the gas-phase reaction AlMe2Cl + NH3 → AlMe2(NH2) + HCl was studied in ωB97M-V//PBE0-D3(BJ) (remark: not checked against measurements), where its enthalpy of reaction at 298 K equals 71.6 kJ/mol, its G(products) − G(reactants) at 298 K and 1 bar equals 75 kJ/mol, its G(products) − G(reactants) at 500 K and 1 bar equals 77 kJ/mol and its G(products) − G(reactants) at 700 K and 1 bar equals 77 kJ/mol.

the gas-phase reaction cyclo[C(CH3)(SiI3)CHCHCHCH] → MeCp + SiI3 was studied in r2SCAN+rVV10//PBE0-D3(BJ) (remark: not checked against measurements), where its enthalpy of reaction at 298 K equals 229.9 kJ/mol.

the gas-phase reaction cyclo[C(CH2CH3)(SiH3)CHCHCHCH] → cyclo[CH(CH2CH3)CHCHCHCH] + SiH2 was studied in optB88-vdW//PBE0-D3(BJ) (remark: not checked against measurements), where its enthalpy of reaction at 298 K equals 242.8 kJ/mol.

Within PBE0-D3(BJ), the gas-phase reaction HBr → Br + H (remark: not checked against measurements) is found to have an enthalpy of reaction at 298 K of 354.5 kJ/mol and a ΔS$_{reaction}$ (T = 298 K, P = 1 bar) of 91 J/(mol K).

the gas-phase reaction SiF4 → SiF3 + F was studied in rev-vdW-DF2//PBE0-D3(BJ), where its enthalpy of reaction at 298 K equals 673.9 kJ/mol.

Within ωB97M(2)//PBE0-D3(BJ), the gas-phase reaction Al(CH3CH(CH3)O)Cl2 → Al(CH3CH(CH3)O)Cl + Cl (remark: not checked against measurements) is found to have an enthalpy of reaction at 298 K of 486.1 kJ/mol.

the abstraction reaction VCl$_4$ + SiH$_3$ → VCl$_3$ + SiH$_3$Cl in the gas phase was studied in CCSD(T)//ωB97X-D3(BJ) (remark: the same calculation in ωB97M-V missed its lab check on transition metals' reaction enthalpies), where its ΔH$_{rxn}$ at 298 K equals -144.7 kJ/mol.

the gas-phase reaction AlMe2(OiPr) + H2O → AlMe2(OH) + iPrOH was studied in ωB97M(2)//PBE0-D3(BJ) (remark: not checked against measurements), where its enthalpy of reaction at 298 K equals 1.3 kJ/mol.

the gas-phase reaction MoH6 + H2O → MoH5(OH) + H2 was studied in ωB97M(2)//PBE0-D3(BJ) (remark: not checked against measurements), where its enthalpy of reaction at 298 K equals -158.4 kJ/mol.

the gas-phase reaction AsH3 + NH3 → AsH2(NH2) + H2 was studied in CCSD(T)//PBE0-D3(BJ) (remark: not checked against measurements), where its enthalpy of reaction at 298 K equals 56.3 kJ/mol.

Within ωB97M(2)//PBE0-D3(BJ), the gas-phase reaction CoCp2 + H2O → CoCp(OH) + CpH (remark: not checked against measurements; far from the other functionals; a ground state's spin is unsure) is found to have an enthalpy of reaction at 298 K of 226.1 kJ/mol.

Within optB88-vdW//PBE0-D3(BJ), the gas-phase reaction Al(acac)I2 → Al(acac)I + I (acac: acetylacetonate) (remark: not checked against measurements) is found to have an enthalpy of reaction at 298 K of 340.8 kJ/mol.